Calculated properties

r²SCAN predicts that tetragonal Ag2 Pd1 Pt5 in I4/mmm has a total magnetic moment per atom of 0.12 μ_B/atom.
r2SCAN+U gives monoclinic Ba1 F7 Mn1 Zn1 in P2₁/c a total magnetic moment per atom of 0.40 μ_B/atom.